Calculated properties

RbLiCd3O4 in Cm; r2SCAN (remark: doubtful: it includes the strain energy of another functional's geometry); ΔHf: -1.39 eV/atom
VMgI4 in P2/m; LDA (remark: doubtful: it includes the strain energy of another functional's geometry); ΔHf: -1.04 eV/atom
Ag2BaSiS2Te2 in C2; HSE06; ΔHf: -0.83 eV/atom
Sn2Pd3Sc2 in R3m; PBEsol; ΔHf: -0.90 eV/atom
Mn2V6Ti in C2/m; MACE-MPA-0 (machine-learned potential); ΔHf: -0.15 eV/atom
Al4CoY2Ge2 in I4/mmm; r2SCAN+rVV10 (remark: doubtful: it includes the strain energy of another functional's geometry); ΔHf: -0.70 eV/atom
Cu8Ni4InSn3 in I4mm; r2SCAN; ΔHf: -0.01 eV/atom
MgBa2H6 in P-3m1; LDA; ΔHf: -0.61 eV/atom